## RbBeP (space group P63/mmc)
PET-OMAD-S (machine-learned potential) results
formation energy: -0.38 eV/atom

## WTa₃As₄ (space group C2, #5)
PET-OMAD-S (machine-learned potential) results
formation energy: -0.43 eV/atom

## Ti4CuGaC2 (space group P-6m2)
SevenNet-0 (machine-learned potential) results
formation energy: -0.70 eV/atom

## Zr2GaSb3 (space group P-4m2)
SCAN results
remark: doubtful: it includes the strain energy of another functional's geometry
formation energy: -0.66 eV/atom

## Li2Cd2BrCl5 (space group P1)
MACE-MPA-0 (machine-learned potential) results
formation energy: -1.44 eV/atom

## Ga₄PtIr₃ (space group P4/mmm, #123)
DFT-r2SCAN results
formation energy: -0.46 eV/atom

## Na₂RbLiS₂ (space group P4mm, #99)
DFT-PBEsol results
formation energy: -0.98 eV/atom

## CdCuAgGeSe₂S₂ (space group C2, #5)
DFT-PBEsol results
formation energy: -0.34 eV/atom

## GaCuRh₂ (space group Fm-3m, #225)
PET-OMAD-S (machine-learned potential) results
formation energy: -0.38 eV/atom

## Sr₃NF₃ (space group P2₁/m, #11)
DFT-HSE06 results
formation energy: -2.79 eV/atom

## AuCd-type PtNb
DFT-r2SCAN results
formation energy: -0.69 eV/atom

## MgZn5O6 (space group P-3m1)
DFT-r2SCAN results
formation energy: -1.77 eV/atom